First-principles data

According to r2SCAN with half a core hole, an O atom (neighbours Zn at 2.03 Å (which has 4 O), In at 2.14 Å (5 O), In at 2.16 Å (5 O), In at 2.20 Å (6 O)) in melt-quenched amorphous InGaZnO4 (quench rate 3 K/ps) (undefected host, quenched structure no. 2, broadening width 1 eV, energies corrected to reproduce the experimental peak in ZnO) (remark: not checked against measurements; a learned potential made the glass) has an oxygen K-edge photoabsorption cross section at peak 1 of 2 of 1.14 Mb and an oxygen K-edge photoabsorption cross section at peak 2 of 2 of 1.01 Mb.